Simulation summary

formula	space group	theory	calculated minimum direct band gap [eV]
tetragonal Mg2OCN2	P-4m2	r²SCAN+rVV10	3.89